Calculations on triclinic Al2Se2S [P1, no. 1] with vdW-DF-cx (remark: doubtful: it includes the strain energy of another functional's geometry) yield an enthalpy of mixing ΔH_mix from the Imm2 end members Al2S3 and Al2Se3 of 5.381 meV atom⁻¹.